Calculations on ordered Mg0.2Zn0.8S0.2Se0.8 [#119] ([001] axis strained uniaxially by -2%) with DFT-PBEsol (remark: without LO-TO splitting) yield a highest-frequency Γ mode without LO–TO splitting of 340 cm-1.